* Hg4SiSe6 [Cc], Bi on the Si site, site fraction 1/4: DFT-r2SCAN (remark: doubtful: it includes the strain energy of another functional's geometry) energy of substitution 2.12 eV
* strontium lithium silver oxide SrLiAgO2 [P-4m2]: evGW0@PBEsol calculated band gap Eg 3.07 eV
* Ca3Pd2Au intermetallic [Cmmm]: PET-OMat-S (machine-learned potential) K0 52 GPa
* Ba2Pd4Sn3Bi intermetallic [C222], Ga on the Sn site (5-fold site), site fraction 1/9: DFT-HSE06 density of states within about 0.4 eV of the Fermi energy 0.363 states/eV per atom
* strontium gallium oxide SrGa4O7 [Pmn2_1], neutral O vacancy (site 4 of 4), relative to the pure elements, supercell of 48 atoms: DFT-HSE06 (remark: doubtful: the cell isn't fully relaxed) energy of formation 4.53 eV
* MgPb2SSe2 [P3m1], (11-20) surface, film thickness 10.2 Å: r2SCAN+rVV10+SOC (remark: doubtful: it includes the strain energy of another functional's geometry) surface formation energy 0.51 J/m²
* VSnS4 [P21/c], neutral S vacancy (next to 1 S and 1 V), 24-atom cell: PBEsol+DMFT largest long-lived d-shell local moment in the paramagnetic state 1.417 μB, maximum equal-time d-shell moment 2.178 μB
* In4Ga2PAs5 [Pm]: DFT-PBEsol formation energy -0.22 eV/atom
* Y2IrNi intermetallic [P2_1/m], (100) surface, film thickness 5.2 Å: DFT-HSE06 density of states within about 0.2 eV of the Fermi energy 0.500 states/eV per atom
* beta-FeB, (001) surface, film thickness 7.9 Å: DFT (LDA) magnetic moment 0.79 μ_B/atom
* iron cobalt arsenide FeCoAs [P31m], Ir on the Co site, site fraction 1/9: DFT-r2SCAN unit cell dimension a 6.065 angstrom, lattice parameter c 3.598 angstrom, average of the 12 shortest interatomic distances from the doping site 2.664 angstrom, volume change per atom 1.952 %
* GaAlSeS [P3m1], 2D sheet, 4 monolayers: HSE06+D3 (remark: doubtful) electron affinity 3.21 eV
* strontium zinc fluoride SrZn2F6 [C2/m], (010) surface, film thickness 8.0 Å: HISS E_vac − E_VBM 9.76 eV
* cadmium telluride CdTe [P4_2/mnm], (100) surface, film thickness 11.9 Å: DFT-r2SCAN E_vac − E_VBM 5.64 eV [experiment: CdTe (F-43m): ionisation energy 5.8 eV]
* Sr2AgZn intermetallic [P4/mmm], (110) surface, film thickness 10.9 Å: DFT-HSE06 density of states within about 0.2 eV of the Fermi energy 0.703 states/eV per atom
* A15 Mo3Sn [Pm-3n], Al on the Sn site, site fraction 1/8: DFT-PBEsol density of states within about 0.4 eV of the Fermi energy 0.561 states/eV per atom